LaS2 (space group Immm) by PBEsol => energy of formation -1.87 eV/atom; vs observed: LaS2 (phase not stated): formation enthalpy -156.7 kcal/mol (298 K)